Formula & Space group & Case & Method & Remark & Density of states N(E) averaged over approximately E$_F$ ± 0.2 eV [states/eV per atom] \\
\hline
trigonal V$_2$N$_3$ & P-3m1 & (10-10) surface plane, 7.2 Å thick & DFT (r2SCAN) & - & 0.326 \\
In & - & (110) film, about 13 Å thick, with Ag for the outermost In & DFT-PBEsol & - & 0.363 \\
GeGa2Te4 & R3m & - & DFT (LDA) & doubtful: the k-mesh, or the interpolation on it, may be too coarse & 0.251 \\
hexagonal tantalum phosphide (TaP) & P-6m2 & (11-20) surface plane, 9.9 Å thick & DFT (r2SCAN) & - & 0.386 \\